r2SCAN+rVV10 predicts that a Si atom (bonded to 4 Cl, and to 2 N of the surface) of intact adsorbed SiCl4 on AlN(10-10) with one NH2 adsorbed at each top-layer Al site and one H at each top-layer N site (coverage 1.08 per nm²) has a shortest bond length Si-Cl of 2.15 Å, a longest bond length Si-Cl of 2.26 Å, a shortest bond length Si-N (to the surface) of 1.96 Å, a longest bond length Si-N (to the surface) of 1.98 Å and a height above the adsorbate-free surface's top heavy atom of 1.4 Å.